Computed values

Q: What does HSE06 ΔSCF on r2SCAN+rVV10 geometries give for an N atom (in C4H12NSi; bonded to 2 C and Si; accepting an H bond from O) of reacted SiH2(NEt2)2 (split into C4H12NSi (on O) and C4H10N (on Si)) on dried a-SiO2 with strained, exposed Si atoms and 1.4 free OH groups per nm² (adsorbate coverage of 0.69 per nm²) (remark: its lab check passed, but had no case like this; one small patch, and a learned potential made the glass; the surface is metastable, as it has a lower form; other products may be lower)?
A: The N 1s binding energy (referenced to the vacuum level of the adsorbate-free surface, calibrated to one measured line) is 404.23 eV.

Task: estimate the r2SCAN ΔSCF on r2SCAN+rVV10 geometries result for a surface N atom (bonded to H, N and 2 Si; donating an H bond to N; 1.4 Å below the adsorbate-free surface's top heavy atom) beside reacted XeF2 (split into Xe (with no bond to the surface), F (with no bond to the surface) and F (on Si)) on β-Si3N4(0001) surface with 6.0 NH2 and 6.0 NH groups per nm² (adsorbate coverage of 0.67 per nm²) (remark: its lab check passed, but had no case like this; other products may be lower).
Answer: N 1s binding energy (referenced to the vacuum level of the adsorbate-free surface, calibrated to one measured line) 403.78 eV, N 1s chemical shift referenced to the substrate's own N 1s line 3.36 eV, N 1s XPS shift due to initial-state effects, measured from the substrate's own peak 3.00 eV and final-state (screening) contribution to the N 1s binding energy shift from the substrate line 0.36 eV